Q: What does rev-vdW-DF2 give for CH<sub>3</sub>N(CH<sub>3</sub>)CH<sub>2</sub>CHN(CH<sub>3</sub>)CH<sub>3</sub> adsorbate on CoSi<sub>2</sub>(111), Si-terminated?
A: The net QTAIM charge on the adsorbate is -0.47 e, the work function change upon adsorption at one adsorbate per 1.12 nm² is -1.95 eV and the largest harmonic frequency of the adsorbed species is 3046 cm^-1.

Task: estimate the ωB97X-D3(BJ) result for an intermediate in the gas-phase exchange of ligands between WF<sub>6</sub> and AlH(CH<sub>3</sub>)<sub>2</sub> to give WHF<sub>5</sub> and Al(CH<sub>3</sub>)<sub>2</sub>F (total spin 0, having both the existing and the new bonds).
Answer: d(W–F) for the bond broken by the reaction 2.14 Å, bond order (Mayer) of the W–F bond broken on going from reactants to products 0.42, d(Al–H) for the bond broken by the reaction 1.80 Å, bond order (Mayer) of the Al–H bond broken on going from reactants to products 0.26, d(W–H) for the bond formed by the reaction 1.79 Å and Mayer bond order of the W–H bond formed in the reaction 0.66

Task: estimate the RPBE result for interstitial F in TiSi2 in Cmcm (remark: not checked against measurements).
Answer: ΔE<sub>f</sub> relative to the most stable F site (Ti-rich limit set by E<sub>f</sub> = 0 for a native defect) 2.15 eV, ΔE<sub>f</sub> relative to the most stable F site (Si-rich limit set by E<sub>f</sub> = 0 for a native defect) 1.78 eV and formation energy relative to the most stable F site, at the midpoint of the chemical potential range 1.61 eV

Task: estimate the r²SCAN+rVV10 result for polar orthorhombic (Pca21) Hf<sub>0.5</sub>Zr<sub>0.5</sub>O<sub>2</sub> with Ca on 6.25% of the cation sites and Nb on 12.5% of the cation sites (stress-free, single Hf<sub>13</sub>Zr<sub>13</sub>Nb<sub>4</sub>Ca<sub>2</sub>O<sub>64</sub> special quasirandom structure, collective polarization reversal through the Pbcm intermediate with oxygen crossing the cation planes).
Answer: mean distance moved by the anions relative to the cations 0.696 Å and mean effective charge of an anion over its switching displacement -2.03 e

Q: What does LAK on r²SCAN geometries give for an O atom (bonded to 1 In and 2 Ga at 1.83 to 2.19 Å) in amorphous In-Ga-Zn oxide (In:Ga:Zn = 2:3:1) (defect-free, quenched sample 1) (remark: such values missed their lab check; a learned potential made the glass)?
A: The oxygen-17 quadrupolar coupling C_Q is 5.33 MHz.

Q: What does LAK with a full core hole on r²SCAN geometries give for the O atom (of those within 4 Å) whose 1s level changes most at an O vacancy (charge 0) in a-In-Zn-O (cation ratio In:Zn = 1:1) (remark: such values missed their lab check; a learned potential made the glass; some sites may ionize in a larger cell; some sites aren't minima in HSE06; some sites include a lasting rearrangement of the glass)?
A: The mean O K-edge centroid energy for 15 sites (528–548 eV window, 1 eV broadening, calibrated against the experimental ZnO peak) is 538.32 eV, the min E<sub>centroid</sub> across 15 sites for O K-edge XAS (528–548 eV, 1 eV broadening, calibrated on the measured ZnO peak) is 537.94 eV, the highest O K-edge XAS centroid among 15 sites (528–548 eV window, 1 eV broadening, aligned to the experimental peak of ZnO) is 538.74 eV, the 1-sigma spread of the intensity-weighted mean energy of the O K-edge absorption over 15 sites is 0.20 eV, the O K-edge XAS centroid (528–548 eV, 1 eV broadening, calibrated to the measured ZnO peak), averaged over the 5 sites bonded to 2 In and 2 Zn is 538.34 eV and the O K-edge XAS centroid (528–548 eV, 1 eV broadening, calibrated to the measured ZnO peak), averaged over the 5 sites bonded to 1 In and 3 Zn is 538.41 eV.

Task: estimate the DD-r²SCAN result for Ga on Hf's site next to a vacancy of O in HfZrO4 in Pc (an ordered alloy, in its lowest form at each charge) (remark: not checked against measurements).
Answer: (2+/+) double donor level above the valence band 0.94 eV, pressure coefficient of the (+2/+1) charge transition level with respect to the valence band edge -3 meV/GPa and pressure coefficient of E<sub>C</sub> − ε(+2/+1) 16 meV/GPa

Task: estimate the B2GP-PLYP-D3(BJ)//ωB97X-D3(BJ) result for the gas-phase ion-pair formation e⁻ + AlCl(OH) → Al(OH)⁺ + Cl⁻ + e⁻ (remark: not checked against measurements).
Answer: thermodynamic energy threshold E<sub>thr</sub> at 0 K 8.34 eV

Q: What does r²SCAN give for cubic zinc-blende AlN with 41.7% of the cations substituted by Sc (fully relaxed Al<sub>28</sub>Sc<sub>20</sub>N<sub>48</sub> supercell, one special quasi-random structure) (remark: not checked against measurements)?
A: The relative energy with respect to the wurtzite phase is 154.0 meV per formula unit.

Q: What does B2GP-PLYP-D3(BJ)//ωB97X-D3(BJ) give for gaseous MgFCl (name: chlorofluoromagnesium)?
A: The first vertical ionization energy is 11.81 eV.

Task: estimate the ωB97M-V//PBE0-D3(BJ) result for the gas-phase reaction Sc(NHMe)3 → ScH(NHMe)2 + HN=CH2 (remark: not checked against measurements; the saddle lies below the separated products).
Answer: one-step enthalpy of the transition state relative to the reactants at 298 K 127.0 kJ mol⁻¹, single-step barrier height in Gibbs free energy at 298 K and 1 bar 128 kJ mol⁻¹, single-step barrier height in Gibbs free energy at 500 K and 1 bar 129 kJ mol⁻¹ and single-step barrier height in Gibbs free energy at 700 K and 1 bar 130 kJ mol⁻¹

Q: What does a collision-limit estimate on CCSD(T)//PBE0-D3(BJ) give for the gas-phase reaction BBr2 → BBr + Br (remark: not checked against measurements)?
A: The log10 of the upper-bound first-order rate constant (s⁻¹) in the high-pressure limit at 200 °C is -13.1, the log10 of the upper-bound first-order rate constant (s⁻¹) in the high-pressure limit at 300 °C is -8.1 and the log10 of the upper-bound first-order rate constant (s⁻¹) in the high-pressure limit at 400 °C is -4.7.

Q: What does binary-encounter-Bethe (BEB) theory on Hartree-Fock orbitals with an ωB97M-V threshold give for gaseous MoCpBr2 (name: dibromo(cyclopentadienyl)molybdenum) (remark: not checked against measurements; Hartree-Fock's electronic state may differ from DFT's)?
A: The electron-impact TICS at 50 eV is 21.8 Å², the electron-impact TICS at 70 eV is 22.6 Å², the electron-impact TICS at 100 eV is 21.7 Å², the electron-impact TICS at 200 eV is 16.9 Å², the electron-impact TICS at 500 eV is 9.75 Å² and the electron-impact TICS at 1000 eV is 5.88 Å².

Q: What does transition-state theory on r²SCAN+rVV10 give for the reaction C5H13O2Si* + H2O → C5H14O3Si + H* at a full inhibitor layer of trimethoxy(propyl)silane (bound by Si(nPr)(OMe)3 + H* → SiC5H13O2* + CH4O; 2.8 per nm²) on amorphous SiO<sub>2</sub> with 4.1 OH/nm² (1.45 nm² periodic slab, gas held at 10 Pa) (remark: this method missed its lab check on layers' densities and losses; one patch of a glass that a learned potential made; the loss may only thin the layer; the slab has a lower form)?
A: The log10 of the net turnover frequency in s⁻¹ at 150 °C, neglecting competing reactions is -10.8, the log10 of the net turnover frequency in s⁻¹ at 250 °C, neglecting competing reactions is -8.7, the log10 of the net turnover frequency in s⁻¹ at 350 °C, neglecting competing reactions is -7.3 and the log10 of the net turnover frequency in s⁻¹ at 450 °C, neglecting competing reactions is -6.3.

Q: What does GGA-PBEsol give for polar orthorhombic (Pca21) ZrO2 with La on 12.5% of the cation sites and Nb on 12.5% of the cation sites (stress-free, one quasi-random Zr24La4Nb4O64 cell) (remark: the polar phase is strongly distorted; linear only in small fields; functionals disagree widely)?
A: The mean static dielectric constant at fixed strain is 45.1, the static relative permittivity ε<sub>r</sub> along the long axis a at constant strain is 25.6, the static dielectric tensor component ε<sub>22</sub> at constant strain is 41.4 and the static relative permittivity ε<sub>r</sub> along the polar c-axis at constant strain is 68.2.

Task: estimate the r²SCAN-D4//ωB97X-D3(BJ) result for the ionizing collision of an electron with a free MoH(CO)5 molecule producing Mo(CO)5 + H⁺ + 2e (remark: not checked against measurements).
Answer: thermodynamic energy threshold E<sub>thr</sub> at 0 K 15.11 eV

Task: estimate the r²SCAN result for a Zn atom (bonded to 4 O; 3.91 Å from the defect) at interstitial H (charge -1; as H on metal; nearest metals In at 1.9 Å, In at 2.1 Å, Ga at 3.1 Å, Zn at 3.3 Å and Zn at 3.5 Å) in amorphous InGaZnO4 of low density (5.24 g/cm³) (remark: not checked against measurements; a learned potential made the glass; usually not the lowest form at this charge; without the cell's charged background, about 0.2 eV higher per unit of positive charge; with the core hole its sign may differ).
Answer: Zn 1s BE shift (initial state only) vs. mean Zn BE of the defect-free film 0.02 eV and initial-state Zn 1s core-level shift (CLS) from the same atom's binding energy in the pristine structure 0.09 eV

Task: estimate the r²SCAN with HSE06 band edges result for a Fe dopant on a Ba site in tetragonal BaTiO<sub>3</sub> in #99 (remark: the perfect host is probably unstable at 0 K; this method missed its lab check).
Answer: most positive thermodynamically stable charge state 2 e and q<sub>min</sub> (lowest stable charge state) 0.00 e

Q: What does r²SCAN+rVV10 give for a free-standing (101) film of 6 cation layers cut from polar orthorhombic (Pmn21) HfO2 (indexed on a 3.4 × 5.1 × 3.8 Å cell, with 1 × (OH⁻ added on the positive face and H⁺ added on the negative face) per 26 Å² cell, faces named by its polarization as cut) (remark: not checked against measurements; the film left that phase as it relaxed, and what it became depends on the search)?
A: The Δd_1,2/d<sub>bulk</sub> (cation layers counted from the positive-polarization face) is -4.3 %, the Δd_2,3/d<sub>bulk</sub> (cation layers counted from the positive-polarization face) is -1.0 %, the Δd_3,4/d<sub>bulk</sub> (cation layers counted from the positive-polarization face) is -0.9 %, the Δd_4,5/d<sub>bulk</sub> (cation layers counted from the positive-polarization face) is 0.1 % and the Δd_5,6/d<sub>bulk</sub> (cation layers counted from the positive-polarization face) is -1.2 %.

Task: estimate the r²SCAN result for an isolated 0.67 nm thick (110) slab of cubic W in #229 (3-atomic-layer slab, ordered F adsorption on the top side at a coverage of 7 × 10¹⁴ atoms/cm², conduction along [1-1-1] at 300 K) (remark: not checked against measurements).
Answer: G<sub>ball</sub>/W (ΔE<sub>F</sub> = -0.2 eV) 10.1 G₀/nm, G<sub>ball</sub>/W (ΔE<sub>F</sub> = -0.1 eV) 8.34 G₀/nm, G<sub>ball</sub>/W (ΔE<sub>F</sub> = +0.1 eV) 7.49 G₀/nm and G<sub>ball</sub>/W (ΔE<sub>F</sub> = +0.2 eV) 8.36 G₀/nm

Q: What does LAK on r²SCAN geometries give for an O atom (bonded to 3 Ga; 1.63 Å from the defect) at interstitial H (charge -1; as a hydroxyl; nearest metals Ga at 2.4 Å, Zn at 2.4 Å, Ga at 2.7 Å, Ga at 2.9 Å and Ga at 2.9 Å) in a-Ga-Zn-O (cation ratio Ga:Zn = 2:1) (remark: such values missed their lab check; a learned potential made the glass; metals trap two of the electrons, and in HSE06 such forms are almost never as stable as charge +1; includes a lasting rearrangement of the glass)?
A: The oxygen-17 quadrupolar coupling C_Q is -2.09 MHz.

Task: estimate the LAK on r²SCAN geometries result for an O atom (bonded to 1 In and 2 Ga; 3.78 Å from the defect) at interstitial H (charge +1; as a hydroxyl; nearest metals Zn at 2.4 Å, Zn at 2.5 Å, Zn at 2.5 Å, Zn at 2.6 Å and Ga at 2.8 Å) in amorphous In-Ga-Zn oxide (In:Ga:Zn = 1:3:6) (remark: such values missed their lab check; a learned potential made the glass).
Answer: oxygen-17 quadrupolar coupling C_Q 4.95 MHz

Task: estimate the r²SCAN result for a freestanding [110]-oriented nanowire, 0.66 nm in diameter, of tetragonal NbP in #109 (10 atoms per unit cell, composition Nb<sub>5</sub>P<sub>5</sub>) (remark: this method missed its lab check on elements' work functions; partly reconstructed from the ideal cut).
Answer: WF 4.41 eV

Q: What does ωB97M-V//ωB97X-D3(BJ) give for the unimolecular gas-phase decomposition of BCl<sub>2</sub>(NH<sub>3</sub>) to BCl<sub>2</sub> + NH<sub>3</sub> (remark: not checked against measurements)?
A: The bond cleavage energy at 0 K is 1.07 eV.

Task: estimate the CCSD(T)//PBE0-D3(BJ) result for the gas-phase reaction Zn(C2H5)I → ZnI + C2H5 (remark: not checked against measurements).
Answer: heat of reaction, ΔH, at 298 K 292.6 kJ mol⁻¹

Task: estimate the rev-vdW-DF2//r²SCAN+rVV10 result for MoO2Cl2 adsorbed on a full inhibitor layer of pinacolborane (bound by HBpin + H* → BC6H12O2* + H2; 1.7 per nm²), less one molecule per cell, on amorphous Si<sub>3</sub>N<sub>4</sub> with 4.3×10¹⁴ cm⁻² NH<sub>2</sub> and 4.3×10¹⁴ cm⁻² NH (supercell area of 1.16 nm²) (remark: not checked against measurements; one patch of a glass that a learned potential made; the slab has a lower form).
Answer: E<sub>ads</sub> of the molecule (negative = bound) -1.28 eV

Q: What does ωB97M(2)//PBE0-D3(BJ) give for the gas-phase reaction TaCl4(OMe) → TaCl3(OMe) + Cl?
A: The DH_298 (bond dissociation enthalpy) is 382.3 kJ mol⁻¹.

Q: What does optB88-vdW//r²SCAN+rVV10 give for Mo(C6H6)2 adsorbed on a full inhibitor layer of acetic acid (bound by AcOH → C2H3O2* + ½ H2; 5.6 per nm²) on pristine (100) surface of TiN (supercell area of 1.78 nm²) (remark: not checked against measurements; a structure isn't fully relaxed)?
A: The E<sub>ads</sub> of the molecule (negative = bound) is -0.68 eV.

Q: What does ωB97M-V//ωB97X-D3(BJ) give for the gas-phase dissociation RhMe(CO)3⁺ → RhMe(CO)2⁺ + CO (remark: not checked against measurements)?
A: The energy change on dissociation at 0 K is 1.03 eV.

Task: estimate the r²SCAN ΔSCF on r²SCAN+rVV10 geometries result for a Cl atom (in Cl3W; bonded to W, and to 2 Mo of the surface; Cl-W 2.44 Å, Cl-surface Mo 2.60 to 2.65 Å) of the adsorbed product of the step WCl4* → WCl3* + Cl* (earlier: WCl5 dissociates at its bond to Cl) on clean Mo(110) (at a coverage of 0.89/nm²) (remark: not checked against measurements; the product may have lower forms).
Answer: Cl 2p3/2 binding energy shift relative to Cl bonded to H in gas-phase HCl (work function of the adsorbate-free surface added) -3.07 eV, initial-state contribution to the Cl 2p3/2 core-level shift relative to Cl bonded to H in gas-phase HCl, with the work function of the adsorbate-free surface added 1.25 eV and final-state effect on the Cl 2p3/2 core-electron binding energy shift from Cl bonded to H in gaseous HCl, with energy scales aligned by adding the adsorbate-free surface's work function -4.32 eV

Q: What does ωB97M-V//ωB97X-D3(BJ) give for the gas-phase dissociation CoI(CO)2⁺ → Co(CO)2⁺ + I (remark: not checked against measurements; a ground state's spin is unsure)?
A: The energy change on dissociation at 0 K is 0.99 eV.

Q: What does binary-encounter-Bethe (BEB) theory on Hartree-Fock orbitals with an ωB97M-V threshold give for gaseous RhBr(CO)3 (name: bromotricarbonylrhodium) (remark: not checked against measurements; Hartree-Fock's electronic state may differ from DFT's)?
A: The electron-impact TICS at 10 eV is 0.166 Å², the electron-impact TICS at 12 eV is 0.985 Å², the electron-impact TICS at 15 eV is 2.70 Å², the electron-impact TICS at 20 eV is 5.39 Å², the electron-impact TICS at 30 eV is 10.3 Å² and the electron-impact TICS at 50 eV is 14.7 Å².